At the r2SCAN+SOC level, SnAu<sub>4</sub>P<sub>10</sub> (space group No. 160) (remark: The undoped crystal's own electrons and holes change the coefficient by 10 μV/K or more up to 10²⁰ per cm³ at 300 K, up to 10²⁰ at 600 K and up to 10²¹ at 900 K, and the second set's often at heavier doping and lower temperature too. Those values, of which some even have their sign reversed, hang on the overlap, and on giving electrons and holes the same relaxation time. r2SCAN can close a real gap. HSE06 gives these bands no gap) shows a undoped Seebeck coefficient with scattering by density of states (300 K) of -12 μV/K, a undoped Seebeck coefficient with scattering by density of states (600 K) of -17 μV/K and a undoped Seebeck coefficient with scattering by density of states (900 K) of -21 μV/K. According to r²SCAN, ZnCu<sub>2</sub>Sr<sub>2</sub>O<sub>2</sub>Se<sub>2</sub> (space group No. 139) (remark: without LO-TO splitting) has a highest zone-center phonon frequency of 502 cm-1. According to PBEsol+SOC, D022 Al<sub>3</sub>Hf has a highest phonon energy of 43 meV. According to r²SCAN, KZn2(BO3)Cl2 (space group R32) (remark: without LO-TO splitting) has a highest zone-center phonon frequency of 1269 cm-1.